First-principles data

DFT-PBEsol run on AsInTeZn(11-20) surface (#160), thickness t = 6.4 Å finished: valence band maximum below the vacuum level = 5.04 eV
HISS run on F3InMn(100) surface (#40), thickness t = 8.1 Å (remark: not the ground state) finished: valence band maximum below the vacuum level = 6.06 eV
hybrid DFT (HSE06) run on Mg2O8P2Sr(10-11) surface (#147), thickness t = 3.9 Å finished: valence band maximum below the vacuum level = 7.65 eV
DFT (r2SCAN) run on O2Sr(010) surface (#71), thickness t = 10.9 Å finished: valence band maximum below the vacuum level = 3.89 eV
hybrid DFT (HSE06) run on Mo2S3Te, nanosheet (remark: doubtful) finished: valence band maximum below the vacuum level = 6.44 eV
r2SCAN+rVV10 run on GeSnTe2 (#160), nanosheet, 1-layer-thick film (remark: doubtful) finished: valence band maximum below the vacuum level = 4.91 eV
r2SCAN+D3(BJ)-ATM run on BaMoO6Sb(11-20) surface (#149), thickness t = 10.8 Å finished: valence band maximum below the vacuum level = 6.60 eV
r2SCAN+rVV10 run on TlNO2 (P3121), (10-10) surface, 6.4 Å film finished: valence band maximum below the vacuum level = 5.34 eV
mBEEF run on Al2Ga2NP3(11-20) surface (#160), thickness t = 9.2 Å finished: valence band maximum below the vacuum level = 5.73 eV
DFT-PBEsol run on BaN4WZr(110) surface (#11), thickness t = 8.0 Å (remark: doubtful: the cells may differ in a second way, such as a distortion that only some of them made, so their differences needn't come from the stated change) finished: valence band maximum below the vacuum level = 3.75 eV
DFT (LDA) run on Pd2GeO6, sheet finished: valence band maximum below the vacuum level = 8.07 eV
DFT (LDA) run on CaBiO2Cl (P21/m), (010) surface, 6.1 Å film finished: valence band maximum below the vacuum level = 5.77 eV
DFT-PBEsol run on CdSnBi2 (I-42d), (110) surface, 9.5 Å film finished: valence band maximum below the vacuum level = 4.22 eV
HISS+SOC run on CdSnTe4Zn2(100) surface (#82), thickness t = 16.3 Å finished: valence band maximum below the vacuum level = 5.70 eV
MS0 run on CdMg2S2Se(010) surface (#36), thickness t = 3.6 Å finished: valence band maximum below the vacuum level = 6.36 eV
DFT-PBEsol run on CoCuH6K2, (11-20)-cut slab, ca. 11 Å thick, in the ordered crystal's own setting, outermost H sites occupied by Br finished: valence band maximum below the vacuum level = 5.41 eV